Calculated properties

At the RPBE on r2SCAN+rVV10 geometries level, W adatom on a free-standing 1T-HfSe2 monolayer containing a single top-layer Se vacancy (remark: not checked against measurements; may not be converged; a trap on the path costs more to leave; assumes that the spin changes freely) shows an out-of-plane diffusion barrier across the sheet from the top side, from the landing site of 1.23 eV and a penetration barrier from below, relative to the landing site of 1.59 eV.

According to HSE06+rVV10 on r2SCAN+rVV10 geometries, one molybdenum atom on an unsupported 1T-TiS2 monolayer with two sulfur vacancies, one on each side, at the closest possible distance (remark: not checked against measurements; the empty opening is metastable; a trap on the path costs more to leave; assumes that the spin changes freely) has a ΔE‡ for passage through the sheet, relative to the landing site of 0.84 eV.